{"formula": "a-HfO₂ carrying 6.7 OH nm⁻², 0.8 nm⁻² of which were then replaced by Br", "case": "recoil ejection of Br from the surface, T = 0 K, cell area A = 1.19 nm², outward recoil ⊥ surface, outermost Br bound to 1 surface Hf", "xc": "r²SCAN molecular dynamics", "remark": "not checked against measurements; a learned potential made the glass", "estimated outward kinetic energy Ek retained by the bromine atom after ejection by a recoil of 6.127 eV [eV]": 0.42, "estimated outward kinetic energy Ek retained by the bromine atom after ejection by a recoil of 7.672 eV [eV]": 1.95}
{"formula": "fluorinated anatase TiO₂(001) with 4.7 terminal F per nm²", "case": "etch step *TiF + HCl(g) → *TiF-Cl + H (on 1 O) (HCl splitting its H-Cl bond), 1.28 nm² supercell", "xc": "RPBE//r²SCAN+rVV10", "remark": "not checked against measurements", "adsorption energy E_ads prior to reaction, with negative values for exothermic adsorption [eV]": 0.37, "E(product) − E(separated reactants) [eV]": 0.04}
{"formula": "Si dangling bond (backed by one Ge, one O and one Si) with B in place of the Si near the interface of HfO2/SiO2 on Si0.5Ge0.5(001) strained to Si", "case": "0.6 Å into the Si₀.₅Ge₀.₅ from interface 1, its upper (001) face against SiO₂", "xc": "r2SCAN", "remark": "one site in one model; not checked against measurements", "passivation reaction energy (negative if exothermic) exchanging atoms with α-rhombohedral B and Si (Fermi level at mid-gap of Si0.5Ge0.5) [eV]": -0.30}
{"formula": "fluorinated (1̄11) facet of m-HfO₂ carrying 18.3 F per square nanometre", "case": "reaction Hf(OiPr)* + 3 F* → Hf vacancy + HfF3(OiPr)(g) at a top Hf atom (originally bonded to 6 F; already out on the surface, 6.3 Å from its lattice site), after surface restructuring, in a cell of 1.31 nm²", "xc": "RPBE//r²SCAN+rVV10", "remark": "not checked against measurements; a state may be metastable; the surface has many rebuilt forms, and lower ones may exist; the surface is metastable, as it has a lower form", "etch product desorption energy [eV]": -0.22}
{"formula": "wurtzite AlN", "sg": "P6₃mc", "case": "N-N pair (Nᵢ–Nᵢ), charge +1, spin 1/2, about C1 symmetry, nucleus: N with 2 N at 1.34 to 1.39 Å and 1 Al at 1.78 Å, part of the defect, 1.34 Å from the atom with the most spin", "xc": "r²SCAN on HSE06 geometries", "¹⁴N nuclear quadrupole coupling constant [MHz]": 4.78, "spin density integrated over the atom's Voronoi cell [electrons]": 0.312}
{"formula": "monoclinic Al₇BN₈", "sg": "Cm", "case": "W interstitial defect (Wᵢ), alloy with an ordered atomic arrangement", "xc": "r²SCAN with HSE06 band edges", "remark": "a lower state may be missing; such peaks were too low in GaN", "free-to-bound emission peak (radiative electron capture, initial q = +1) [eV]": 1.94}
{"formula": "a-InGaZnO₄ with 6.9 surface OH sites per nm²", "case": "band of the twist of SiH2 bonded to N and O (one mode per cell) at the reacting site before the step O-H* + O-SiH2(NEt2)* → (O)2SiH2* + HNEt2 (earlier: SiH2(NEt2)2 binds at O-H and loses NEt2 as HNEt2), 1.2 nm² surface cell", "xc": "PBEsol", "remark": "such values missed their lab check in r2SCAN+rVV10; one small patch, and a learned potential made the glass", "harmonic frequency [1/cm]": 797}
{"formula": "α-Al₂O₃", "case": "Ir on the Al site (Ir_{Al}), charge -3, spin 1/2, about C1 symmetry, nucleus: Al with 3 O at 1.79 to 1.81 Å, 2.34 Å from the atom with the most spin", "xc": "PBEsol on HSE06 geometries", "remark": "this charge is never the stable one", "spin density integrated over the atom's Voronoi cell [electrons]": -0.003}
{"formula": "F/NH-terminated a-Si₃N₄ (4.3 F/nm², 4.3 NH/nm²)", "case": "etch step (*N)SiF3 + CHF3(g) → *N(CHF2) + SiF4(g) (CHF3 breaking the last Si-N back bond; once the site has reacted with 2 HF), Si site with initial Si-F bond lengths of 1.57, 1.58 and 1.58 Å and Si-N of 1.67 Å, cleavage of the 1.67 Å bond, 1.16 nm² surface cell", "xc": "rev-vdW-DF2//r²SCAN+rVV10", "remark": "r2SCAN+rVV10 missed its lab check on barriers; its edge-sharing tetrahedra may be unusually reactive; one patch of a glass that a learned potential made; one site of one small amorphous model; the surface is metastable, as it has a lower form", "activation energy Ea with respect to the adsorbed reactant state [eV]": 2.67, "transition state energy ETS referenced to the free reactants [eV]": 2.30, "reverse activation energy relative to the adsorbed products [eV]": 3.20, "ΔE_overall (maximum of later-state minus earlier-state energy, incl. desorption) [eV]": 2.67}
{"formula": "aqueous cleavage of the Si-O bond of Si(OH)-O at a corner of the cube Si8O12, whose other corners bear H (a cluster model of SiO2) by HF2⁻", "case": "3 additional explicit H₂O, etchant at 1 mol L⁻¹, associative reaction path", "xc": "ωB97M-V/SMD//B3LYP-D4", "remark": "this method missed its lab check", "relative Gibbs energy of the pre-reactive complex (25 °C, separated reactants as zero) [kJ mol⁻¹]": 16.9, "G(TS1) − G(separated reactants) for Si–F formation at 25 °C [kJ mol⁻¹]": 51.9, "free energy ΔG of the reaction intermediate referenced to infinitely separated reactants (adduct, 25 °C) [kJ mol⁻¹]": 35.0, "free energy of the product complex with respect to the isolated reactants at 25 °C [kJ mol⁻¹]": 8.6}
{"formula": "the reaction CH3CH2I* → CH2CH2I* + H* on Mo(110) precovered with 5.3 Br per nm²", "case": "1.12 nm² cell", "xc": "r²SCAN+rVV10//rev-vdW-DF2", "remark": "the same calculation in rev-vdW-DF2 missed its lab check on clean surfaces' barriers; the layer rearranges into a higher form than its reference, and a lower one may exist; the clean surface's value is doubtful; the saddle is mainly another motion than the bond's breaking; further bonds break past the saddle", "ΔEa,app (covered − clean), with gas-phase reference states [eV]": 0.92}
{"formula": "Ge-doped t-Hf₀.₇₅Zr₀.₂₅O₂ (P42/nmc, 6.25% Ge on cation sites)", "case": "fully relaxed, single Hf₂₃Zr₇Ge₂O₆₄ SQS", "xc": "r²SCAN+rVV10", "mean Bader charge on Ge atoms [e]": 2.50, "mean Bader charge on Hf atoms [e]": 2.74, "mean Bader charge on Zr atoms [e]": 2.70, "mean Bader charge on O atoms [e]": -1.36}
{"formula": "bare Ni(111)", "case": "ordered monolayer of the alkyne C8H6 (R-C≡CH → RCC* + ½ H2, R = phenyl), 3.85 molecules per nm², 2 per cell", "xc": "rev-vdW-DF2", "remark": "not checked against measurements", "reaction energy per molecule relative to the uncoated surface and gas-phase molecules (negative = favorable) [eV]": -2.22, "reaction energy per unit area relative to the uncoated surface and gas-phase molecules (negative = favorable) [eV/nm²]": -8.5, "substrate workfunction (WF) before SAM deposition [eV]": 5.37}
{"formula": "SiBCN (amorphous, 8 at% H, model formula Si₂₈B₂₄N₅₄C₈H₁₀)", "case": "reaction B-C + CH3OH → B-OCH3 + H-C of one molecule with one B-C bond, at one 1.65 Å bond picked for a low transition state, with the attacked B bonded to 2 N and 1 C, and the leaving C to 3 B and 1 Si at angles of 103°, 113° and 117° to the bond, in the product", "xc": "r²SCAN+rVV10", "remark": "the glass is a bond-switching model", "atoms-in-molecules (AIM) charge on the B undergoing attack [e]": 2.31, "Bader charge of the leaving carbon [e]": -2.05, "Bader effective charge of the O atom originating from the molecule [e]": -1.38, "Bader charge q(H) of the transferred atom [e]": -0.02}
{"formula": "single rhodium adatom on the fluorine-terminated (111) surface of silicon (one fluorine atom per top-layer atom)", "xc": "r²SCAN+rVV10", "remark": "the saddle lies beneath the surface; may depend on the cell and k-mesh; an idealized termination", "zTS − z_top(clean) for the lowest-barrier hop [Å]": -3.57, "adatom local spin magnetic moment, magnitude, by Hirshfeld analysis at the saddle of the minimum-barrier hop [μ_B]": 0.00}
{"formula": "clean Cu(111)", "case": "one impact of a neutral 50 eV Ar atom, snapshot at maximum force on the projectile, 30° off normal, 0 K slab, initial line of flight 0.53 and 1.92 Å from two outermost-layer Cu atoms", "xc": "r²SCAN molecular dynamics", "remark": "one trajectory, not a mean", "force acting on the projectile [eV/Å]": 110.0, "projectile–nearest Cu distance [Å]": 1.27, "depth of the impinging particle referenced to the topmost atom of the host (positive downwards) [Å]": -0.82, "E_kin of the projectile [eV]": 11.87}